Simulation summary

| Formula | Space group | Functional | Result |
|---|---|---|---|
| BiUVO6 | P-31c | r2SCAN+U | shortest V–O bond length 2.02 Å; shortest U–O bond length 2.09 Å; shortest Bi–O bond length 2.38 Å |
| Ag2Hf(PO4)2 | P-3, #147 | r²SCAN | calculated minimum direct energy gap 3.48 eV; calculated band gap with SOC 3.33 eV |
| LaMgPt2P2 | P-3m1, #164 | r²SCAN | reflectivity at 450 nm 37 %; reflectivity at 550 nm 37 %; reflectivity at 633 nm 40 %; reflectivity at 650 nm 41 % |
| Ni12GaSi3 | P4/mmm | r²SCAN | number of electrons in occupied 3d states per Ni atom 8.9; occupied Ni 3d band center relative to the Fermi level -2.14 eV; number of electrons in occupied 4s states per Ga atom 1.3; occupied Ga 4s band center relative to the Fermi level -7.38 eV; number of electrons in occupied 4p states per Ga atom 2.5; occupied Ga 4p band center relative to the Fermi level -4.41 eV |
| Ba4Ir | Cmmm, #65 | r2SCAN+rVV10 | elastic constant C11 10.8 GPa; elastic constant C12 10.4 GPa; elastic constant C13 8.4 GPa; elastic constant C22 14.3 GPa; elastic constant C23 7.6 GPa; elastic constant C33 29.3 GPa |
| Ba2Sr13 | P-1, #2 | r²SCAN | elastic constant C24 -2.0 GPa; elastic constant C25 1.3 GPa; elastic constant C26 4.4 GPa; elastic constant C34 0.9 GPa; elastic constant C35 -5.3 GPa; elastic constant C36 -0.2 GPa |
| Ba4ScIr3O12 | R-3m | r²SCAN | incompressibility 127 GPa |
| CuAgAu2 | P4/mmm, #123 | r²SCAN | optical dielectric constant (real part, 633 nm) -11; dielectric loss factor ε″ at 633 nm wavelength 4.4 |
| YCu2Sn | P63/mmc | r²SCAN | imaginary part of the interband dielectric function at 3 eV 19; imaginary part of the interband dielectric function at 5 eV 8.3 |
| Pd9Au2Zn | P4/mmm, #123 | r²SCAN | bare Drude plasma energy 5.67 eV; lowest principal unscreened plasma frequency 5.29 eV; −Re(ε)/Im(ε) at a wavelength of 633 nm 0.68; percentage of solar radiation absorbed by an opaque slab 29 %; visible light transmittance of a 10 nm film 26 %; width of the hyperbolic frequency range 0.00 eV |
| Nb5GaSi2 | I4/mcm | r²SCAN | NN Ga–Ga separation 2.55 Å; NN Nb–Nb separation 2.55 Å; shortest Nb–Si bond length 2.67 Å |
| ScNiIrAl | F-43m, #216 | r²SCAN | magnetic moment 0.06 Bohr magnetons per atom |